{"compound": "InGaZnO4", "space_group": "P2/m", "system": "Li on Zn's site next to W on In's site, Ga and Zn ordered in rows, charge +1, spin 1/2, on the In site with 6 O at a mean 2.19 Å, about C1 symmetry, nucleus: W with 6 O at 1.85 to 2.08 Å, part of the defect and with the most spin", "method": "r2SCAN on HSE06 geometries", "remark": "transition-metal guests' couplings missed their lab check; sensitive to the k-mesh; the orbital term is left out, and may be large; the isotropic part lacks core polarization; in a test radical the isotropic part was over 25% off the all-electron value", "axial ¹⁸³W hyperfine coupling b (A∥ = a + 2b) [MHz]": -28.3}
{"compound": "HfZrO4", "space_group": "Pc", "system": "W on Hf's site next to a vacancy of Hf, polar orthorhombic phase, Hf and Zr in alternate (001) planes, charge -3, spin 1/2, about C1 symmetry, nucleus: W with 7 O at 1.82 to 2.32 Å, part of the defect and with the most spin", "method": "DD-PBE0 on HSE06 geometries", "remark": "transition-metal guests' couplings missed their lab check; the orbital term is left out, and may be large; the isotropic part lacks core polarization", "axial ¹⁸³W hyperfine coupling b (A∥ = a + 2b) [MHz]": 32.8}
{"compound": "monoclinic HfO2", "space_group": "P21/c", "system": "Sc on Hf's site next to W on Hf's site, charge 0, spin 1/2, about C1 symmetry, nucleus: W with 7 O at 1.90 to 2.22 Å, part of the defect and with the most spin", "method": "r2SCAN on HSE06 geometries", "remark": "transition-metal guests' couplings missed their lab check; the orbital term is left out, and may be large; the isotropic part lacks core polarization; in a test radical the isotropic part was over 25% off the all-electron value", "axial ¹⁸³W hyperfine coupling b (A∥ = a + 2b) [MHz]": 30.9}
{"compound": "monoclinic O2Zr", "system": "substitutional W on the Zr site (W_Zr), charge -1, spin 3/2, about C1 symmetry, nucleus: W with 6 O at 2.03 to 2.23 Å, part of the defect and with the most spin", "method": "HSE06 hybrid DFT", "remark": "transition-metal guests' couplings missed their lab check; the orbital term is left out, and may be large; the isotropic part lacks core polarization; in a test radical the isotropic part was over 25% off the all-electron value", "axial ¹⁸³W hyperfine coupling b (A∥ = a + 2b) [MHz]": 1.63}